Calculated properties

* tetragonal ZrTaNbRu3 in P4mm, tetragonal: GGA-PBEsol atomic volume 16.0 Å3/atom
* trigonal ordered Ba0.5Ca0.5CuGa in P-3m1, trigonal: LDA density of states within about 0.2 eV of the Fermi energy 0.818 states/eV per atom
* tetragonal K2TlVSe4 in I-42m, tetragonal, at a pressure of 0.5 GPa: RS-DDH calculated electronic band gap 2.41 eV
* monoclinic InHgBi2P2 in Pm, monoclinic: r²SCAN atomic volume 25.8 Å3/atom
* tetragonal RbZn2AlS4 in I-42m, tetragonal: HSE calculated electronic band gap 2.50 eV
* orthorhombic B2S3 in Cmc2_1, orthorhombic, +0.5% strain applied along the [100] axis: LDA calculated electronic band gap 1.72 eV [experiment: unstrained B2S3 (phase not stated): band gap = 3.7 eV]
* trigonal TiTaNb2C2 in P3m1, trigonal: RPA@r2SCAN enthalpy of formation -0.61 eV atom⁻¹
* trigonal BaFeSeO6 in P312, trigonal: r²SCAN (remark: doubtful) orientationally averaged effective hole mass (harmonic average) 3.081 m_e, maximum spin magnetic moment on a single atom 1.709 Bohr magnetons
* monoclinic ordered Cd2Sn0.5Si0.5O4 in P2/m, monoclinic: OFR2 electron band mass 0.16 m_e
* monoclinic Sr2Ag3Al in Cm, monoclinic: LDA density of states within about 0.2 eV of the Fermi energy 0.604 states/eV per atom, isotropically averaged Drude plasma energy 3.373 eV, (ρλ)_avg over directions 20.35 10⁻¹⁶ Ω m²
* monoclinic ordered Sn0.5Si0.5Ge2N4 in Pm, monoclinic: HSE (remark: doubtful) orientationally averaged effective hole mass (harmonic average) 2.019 m_e
* Ti2Ta5Mo in I4/mmm: GGA-PBEsol (remark: without LO-TO splitting) top zone-centre optical mode 235 cm⁻¹